DFT results

compound  symmetry  system  observed  theory  remark  WF [eV]
Mg4In4Sn  I4/mmm  (001) surface, 4.4 Å film  -  r2SCAN meta-GGA  doubtful  3.76
Ag4CuIn  Amm2  (010) surface, 5.9 Å film  -  HSE06 hybrid DFT  -  4.15
cubic uranium dodecaboride (UB12)  Fm-3m, #225  (001) slab, 11.1 Å film  UB12 (Fm-3m): work function = 2.96 eV (298 K)  GGA-PBEsol  -  5.10
tetragonal CHf2N  P4/nmm, #129  (100) slab, 6.4 Å film  -  r2SCAN meta-GGA  -  3.21
cubic Al2NY6  Fm-3m, #225  (111) slab, 16.4 Å film  -  r2SCAN meta-GGA  -  3.54
hexagonal Al3MnSc3Si2  P-62m, #189  (10-10) slab, 17.1 Å film  -  r2SCAN meta-GGA  not the ground state  3.34
Mo2CrRuN4  P3m1  (11-20) surface, 7.0 Å film  -  HSE06 hybrid DFT  -  4.48
tetragonal BaGe2NiSn  I4mm, #107  (100) slab, 4.6 Å film  -  GGA-PBEsol  -  3.53
hexagonal Al3Ge2MnY3  P-62m, #189  (10-10) slab, 17.9 Å film  -  r2SCAN meta-GGA  not the ground state  2.95
monoclinic Ag2F8Rh  C2/m, #12  (001) slab, 8.7 Å film  -  DFT-LDA  doubtful  7.70
Nb5Te4  I4/m  (101) surface, 13.7 Å film  -  r2SCAN+SOC  -  3.97
Se8TaZr3  -  phosphorus-on-selenium substitution (site 4 of 4) in a sheet, 6.25% P  -  r2SCAN+SOC  -  5.14
monoclinic Al7Ca3Mg2  C2/m, #12  (100) slab, 13.8 Å film  -  DFT-LDA  -  3.49
tetragonal MgPt2SrTi  I-4m2, #119  (100) slab, 6.4 Å film  -  GGA-PBEsol  -  3.53
tetragonal CuHfPdTi  P4mm, #99  (110) slab, 9.1 Å film  -  MGGAC  -  4.39
hexagonal CuGaLa  P-62m, #189  (10-10) slab, 12.2 Å film  -  r2SCAN meta-GGA  -  2.72
tetragonal Ag4HfZn5  P4/mmm, #123  (110) slab, 6.5 Å film  -  r2SCAN+D3(BJ)-ATM  -  4.37
D019 Ir3W  P63/mmc, #194  (0001) slab, 6.6 Å film  -  BLYP  -  5.04
NiSn  -  slab cut parallel to the (11-20) plane, about 14 Å thick, with Ge for the outermost Sn  -  DFT-LDA  -  4.54
rhombohedral BiC3Ti4  R-3m, #166  (11-20) slab, 6.3 Å film  -  r2SCAN+SOC  -  3.60
CoNi4Si10  I4/m  (100) surface, 8.5 Å film  -  OFR2  -  4.74
rhombohedral CoMgO3  R-3, #148  (0001) slab, 13.5 Å film  -  GGA-PBEsol  -  6.64
AgPdSn2  -  slab cut parallel to the (11-20) plane, about 10 Å thick, with Bi for the outermost Sn  -  BEEF-vdW  -  4.48
hexagonal AlCuMg2  P63/mmc, #194  (0001) slab, 12.6 Å film  -  vdW-DF  -  2.38